First-principles data

According to SCAN, Zr2Fe4InAs (R-3m) (on the lattice of Ti2Fe4InAs) has a calculated energy band gap of 0.55 eV.